Computed values

crystal	space group	system	theory	remark	result
monoclinic β polymorph of Ga2O3 (C2/m) with O-site S doping (site fraction 5.56%, dopant density 3.2×10²¹/cm³)	-	periodic array of neutral dopants, site beside 3 Ga (1 of them tetrahedral), at the undoped r2SCAN lattice, site symmetry m	DFT-r2SCAN	not checked against measurements	mean nearest-neighbor distance of S 2.223 Å; shortest nearest-neighbor distance of S 2.145 Å; longest nearest-neighbor distance of S 2.262 Å; displacement of S from the lattice site 0.47 Å; mean nearest-neighbor distance of the replaced atom in the undoped host 1.909 Å
reaction Nb(N(CH3)2)* + H* → Nb* + HN(CH3)2* on Si-terminated NbSi2(10-12)	-	-	harmonic transition-state theory on r2SCAN+rVV10//rev-vdW-DF2	the same calculation in rev-vdW-DF2 missed its lab check on barriers; the surface itself rearranges	log10 of the backward rate constant in s⁻¹ (300 °C, per site at unit coverages) 3.8
amorphous In-Ga-Zn oxide (In:Ga:Zn = 5:1:6)	-	In atom (bonded to 5 O; to 4 O without the defect; 3.22 Å from the defect) at interstitial H (charge -1; as a hydroxyl; nearest metals Zn at 2.4 Å, Ga at 2.5 Å, Zn at 2.6 Å, In at 2.8 Å and In at 3.0 Å)	DFT-r2SCAN	not checked against measurements; a learned potential made the glass; it may ionize in a larger cell; metals trap two of the electrons, and in HSE06 such forms are almost never as stable as charge +1; without the cell's charged background, about 0.2 eV higher per unit of positive charge; with the core hole its sign may differ	initial-state In 1s binding-energy shift (relative to its element's mean in the defect-free film) -0.12 eV; initial-state In 1s binding-energy shift (relative to the same atom without the defect) -0.10 eV
amorphous HfO2 with 6.7 OH per nm²	-	dimethylbis(methylcyclopentadienyl)hafnium adsorbed on a full inhibitor layer of aniline (bound by aniline + OH* → C6H6N* + H2O; 4.2 per nm²), less one molecule per cell,, 1.19 nm² cell, gas at 10 Pa	transition-state theory on r2SCAN+rVV10	not checked against measurements; one patch of a glass that a learned potential made; with estimated vibrations	log10 of the equilibrium fractional coverage by the intact molecule, ignoring reactions (250 °C) -7.3
the Σ25 (534)[11-2] symmetric tilt grain boundary in fcc Rh	-	-	DFT-r2SCAN	-	radius of the largest interstitial hole, to the nearest nucleus 2.18 Å
the reaction Mo((CH3)3CN)2* → Mo(CH3C(CH2)(CH3)N)((CH3)3CN)* + H* on Mo(111)	-	-	harmonic transition-state theory on optB88-vdW//rev-vdW-DF2	the same calculation in rev-vdW-DF2 missed its lab check on barriers	log10 of the forward rate constant in s⁻¹ (200 °C) 6.0; log10 of the forward rate constant in s⁻¹ (300 °C) 7.2; log10 of the forward rate constant in s⁻¹ (400 °C) 8.1; log10 of the backward rate constant in s⁻¹ (300 °C, per site at unit coverages) 4.9
single N-for-O substitution in a low-density model of amorphous InGaZnO4 at 4.75 g/cm³	-	3-fold O site, pre-defect distances 1.83/1.85 Å to Ga and 1.90 Å to Zn	DFT-r2SCAN	a learned potential made the glass; not checked against measurements, and a related check on crystals missed; one site in one model; in a larger cell the conduction band may take its electrons	reaction energy of filling the O vacancy (negative if favourable) (from ½N2, charge 0 when empty and -1 when filled, Fermi level at the conduction band minimum) 0.71 eV; reaction energy of filling the O vacancy (negative if favourable) (from ½N2, charge +2 when empty and -1 when filled, Fermi level at the conduction band minimum) 0.42 eV
Cl-covered Pt(111) at a coverage of 5.0 Cl atoms/nm², starting from the clean surface	-	removal of one surface atom as Pt(g), surface area of 0.80 nm² per cell	rev-vdW-DF2//r2SCAN+rVV10	not checked against measurements; an upper bound	removal energy (at the easiest site found, with any ligands taken from the surface) 6.04 eV
fluorinated monoclinic ZrO2(-111), with 18.0 F per nm²	-	reaction Zr(C2H5)* + 3 F* → Zr vacancy + ZrF3(C2H5)(g) at a top Zr atom (originally bonded to already come out onto the surface, 6.4 Å from its site, and has 6 F), in a rebuilt form of the surface, 1.33 nm² cell	r2SCAN+rVV10	not checked against measurements; includes a rearrangement of the surface; the surface has many rebuilt forms, and lower ones may exist; the surface is metastable, as it has a lower form	desorption energy of the etch product 2.70 eV
bare (010) surface of NiSi (space group Pnma, b < a and b < c)	-	C atom (bonded to H and 2 C, and to Ni of the surface) of intact adsorbed thiophene, coverage = 0.89/nm2	PBEsol ΔSCF on r2SCAN+rVV10 geometries	not checked against measurements; the thin slab distorts; the surface is metastable, as it has a lower form	core-level C 1s binding-energy shift (relative to C bonded to H and 2 C in gaseous thiophene, after adding the adsorbate-free surface's work function) -1.07 eV
vapor-phase elimination of atomic Br from GeF3Br to give GeF3	-	-	CCSD(T)//ωB97X-D3(BJ)	not checked against measurements	bond dissociation energy at 0 K 3.46 eV
alpha-quartz silica	#154	silicon self-interstitial (Si_i), spin-polarized, total moment 0 μB at charge state +4 and 1 μB at charge state +3, not the lowest-energy structure but a metastable one at charge state +3	HISS	one charge is never the lowest (negative U); an unsure charge correction; the carrier changes its orbital on the way; one vibration describes it poorly; such barriers missed their lab check, and real ones can be far lower	classical capture barrier from the configuration-coordinate curves (hole capture at charge +3) 0.00 eV
Hf(OMe)4 adsorbed on hydroxylated α-Al2O3(0001), with 15.3 bridging OH per nm²	-	intact molecule, surface coverage 0.73 nm^-2	ωB97M-V//r2SCAN+rVV10	not checked against measurements; counts from the monomer, though the vapour can be largely dimers	adsorption energy (negative if bound) -1.83 eV
L12 ScPd3	Pm-3m	-	RPBE	not checked against measurements	squared Drude plasma energy 21.4 eV²
4H-SiC (0001) surface with the remaining sites H-covered	-	reaction C2H5* → H* + C2H4(g) (β-hydride elimination; the group's β H atom goes to the Si atom that bore the alkyl) at two neighbouring top atoms (Si-C2H5 and Si-H), A = 0.98 nm² per surface cell	RPBE//r2SCAN+rVV10	not checked against measurements	activation barrier 3.66 eV; reverse barrier (from the adsorbed products) 2.86 eV
polar orthorhombic (Pca21) ZrO2 with Fe on 12.5% of the cation sites and compensating vacancies on 3.12% of the O sites	-	stress-free, one quasi-random Zr28Fe4O62 cell, single domain, axis 1 the long one and 3 along the polarization as counted from fluorite	DFT-HSE06	not checked against measurements; the polar phase is strongly distorted	elastic constant C11 286 GPa; elastic constant C22 359 GPa; elastic constant C33 361 GPa; elastic constant C23 122 GPa; elastic constant C13 79 GPa; elastic constant C12 112 GPa
gaseous RhCp(NCMe)⁺	-	doublet, cation of: (acetonitrile)(cyclopentadienyl)rhodium	ωB97X-D3(BJ)	-	zero-point energy 3.597 eV
Σ43 (335)[1-10] symmetric tilt grain boundary in rock-salt MgO	-	-	DFT-r2SCAN	-	shortest Mg-Mg distance 2.56 Å; shortest Mg-O distance 1.94 Å; shortest O-O distance 2.60 Å
reaction Ru(C2H4)(CO)2(g) + e⁻ → Ru(C2H4)(CO)⁻(g) + CO⁺(g) + e⁻	-	-	r2SCAN-D4//ωB97X-D3(BJ)	not checked against measurements	thermochemical threshold energy at 0 K 14.80 eV
non-crystalline In–Ga–Zn oxide with [In]:[Ga]:[Zn] = 3:1:2	-	Zn atom (bonded to 3 O; to 4 O without the defect; 1.48 Å from the defect) at an O vacancy (charge 0; the missing O was bonded to 3 In and 1 Zn; nearest metals Zn at 1.5 Å, In at 2.0 Å, In at 2.4 Å, In at 2.7 Å and In at 3.4 Å)	DFT-r2SCAN	not checked against measurements; a learned potential made the glass; includes a lasting rearrangement of the glass; with the core hole its sign may differ	initial-state Zn 1s binding-energy shift (relative to its element's mean in the defect-free film) 0.68 eV; initial-state Zn 1s binding-energy shift (relative to the same atom without the defect) 0.57 eV
a Si dangling bond (backed by three Si) near the interface of HfSiO4 on Si(001)	-	0.5 Å into the Si from interface 2, the lower (001) face of Si against HfSiO4, total charge +1, reaction: Si-H + H on an anion → bare Si + H2	DFT-r2SCAN	one path at one site in one model; the H2 is bound to the site; the end is hardly a minimum; the reactants have a lower arrangement; the same calculation in HSE06 missed its lab check	reaction energy (final less initial state) 1.05 eV
SiH3(NMe2) adsorbed on a free sheet of graphene	-	intact molecule, surface coverage 0.77 nm^-2	rev-vdW-DF2//r2SCAN+rVV10	not checked against measurements	adsorption energy (negative if bound) -0.45 eV
otherwise adsorbate-free Si(001)-(2×1)	-	reaction In(CH3)2* → InCH3* + CH3* (decomposition of an adsorbed fragment; the group's CH3 moves to a surface Si atom that is three or more bonds from its site, and its In atom bonds to a surface Si atom that is two bonds from its site) at the two atoms of one dimer (Si-In(CH3)2 and Si-CH3), A = 2.36 nm² per surface cell	rev-vdW-DF2//r2SCAN+rVV10	not checked against measurements; the surface rearranged as it relaxed	reaction energy (to the product, at the best site found) -1.66 eV
Si0.5Ge0.5(100)(2×1) with one H per dimer atom	-	etch step (*Ge)(*Si)SiF2 + HF(g) + H2O(g) → (*Si)SiF3 + *GeH + H2O(g) (HF breaking the Si-Ge back bond, with H2O as the proton's relay; once the site has reacted with 1 HF), initial bond lengths of one Si at the site: Si–F 1.60 and 1.60 Å, Si–Si 2.35 Å, Si–Ge 2.38 Å, 1.22 nm² surface cell	transition-state theory on r2SCAN+rVV10	this method missed its lab check on barriers; a lower path may exist; one random arrangement of the alloy	log10 of the rate constant of crossing the barrier in s⁻¹ (from the adsorbed state, 25 °C) -5.5; log10 of the rate constant of crossing the barrier in s⁻¹ (from the adsorbed state, 250 °C) 1.5; log10 of the rate constant of crossing the barrier in s⁻¹ (from the adsorbed state, 600 °C) 5.3